Formula	Space group	Case	Method	Remark	Result
(001) face of bare monoclinic HfO2	-	ordered monolayer of the thiol C8H18S (R-SH → RS* + H*, R = octyl, H* on a surface anion), 3.79 molecules/nm², 1 per cell	BEEF-vdW on rev-vdW-DF2 geometries	not checked against measurements	reaction energy per molecule (from the uncoated surface and the gas, negative if favourable) -1.39 eV
NaHg	Cmcm, #63	relaxed using the r2SCAN functional, c the shortest axis and b the longest	LAK	-	ballistic conductance per area (across the (001) plane) 0.477 ×10¹⁵ S/m²; ballistic conductance per area (across the (100) plane) 0.433 ×10¹⁵ S/m²; ballistic conductance per area (across the (010) plane) 0.274 ×10¹⁵ S/m²; ballistic conductance per area (across the (110) plane) 0.405 ×10¹⁵ S/m²; ballistic conductance per area (across the (101) plane) 0.486 ×10¹⁵ S/m²; ballistic conductance per area (across the (011) plane) 0.449 ×10¹⁵ S/m²